DFT results

When CHfNZr (space group P2/m) is calculated with rev-vdW-DF2, the volume is 12 Å³ per atom.